Crystal  Space group  System  Functional  Remark  Result
CsCrF4  P-62m  -  r2SCAN+U  without LO-TO splitting  highest optical phonon frequency at Γ 618 1/cm
B1 C1 Pr2  C2/m  -  r2SCAN+rVV10  -  Pr phonon band center 110 1/cm; B phonon band center 565 1/cm; C phonon band center 505 1/cm
trilithium niobate (Li3NbO4)  Pmn21  mobile holes (h⁺)  r2SCAN + SOC  The holes are so heavy that they may hop rather than move in bands, which the calculation assumes  S (300 K, doping 1e+18 cm⁻³) 793 uV/K; S (300 K, doping 1e+19 cm⁻³) 595 uV/K; S (300 K, doping 1e+20 cm⁻³) 398 uV/K; S (300 K, doping 1e+21 cm⁻³) 212 uV/K
Cd1 Cu2 Se1 Sn1 Te3  Cm  -  HSE06 + SOC  -  intrinsic thermopower along the most conductive direction at 300 K -240 uV/K; intrinsic thermopower along the most conductive direction at 600 K -197 uV/K; intrinsic thermopower along the most conductive direction at 900 K -147 uV/K; thermoelectric power of the undoped crystal along its second-best conducting axis at 300 K -346 uV/K; thermoelectric power of the undoped crystal along its second-best conducting axis at 600 K -174 uV/K; thermoelectric power of the undoped crystal along its second-best conducting axis at 900 K -109 uV/K
Ca2HfZrN4  P2/m  at 600 K  DFT-r2SCAN  -  cubic force at classical thermal amplitudes (% of harmonic) 16; Γ_4ph as a percentage of Γ_total for heat-carrying phonons 14; percentage contribution of tunneling to thermal conductivity 11
Cl1 F1 O7 Pb2 Se2 Ti1  P21  -  DFT-r2SCAN  -  maximum longitudinal piezoelectric coefficient e_33* 1.74 C m⁻²; maximum longitudinal piezoelectric coefficient d_33* 17.7 pC/N; largest piezoelectric shear constant d 22.9 pC/N; absolute value of the hydrostatic piezoelectric charge coefficient 16.0 pC/N; maximum longitudinal piezoelectric voltage coefficient 40.3 mV m/N; maximum thickness-mode electromechanical coupling coefficient k_t² 6.7 %
strontium platinum oxide (Sr2Pt3O8)  R-3m  at 300 K  DFT-r2SCAN  -  median mean free path of heat carriers 110 nm; median group velocity of heat-carrying phonons 2.6 km s⁻¹; median lifetime of the phonons responsible for heat conduction 37 ps
AgMgVO4  I-4  -  DFT-r2SCAN  -  maximum polar-mode LO frequency ω_LO 914 1/cm